Crystal & Space group & Theory & Mean atomic volume [Å³ per atom] \\
\hline
cubic W3Ni & Pm-3m & MACE-MPA-0 (machine-learned potential) & 14.6 \\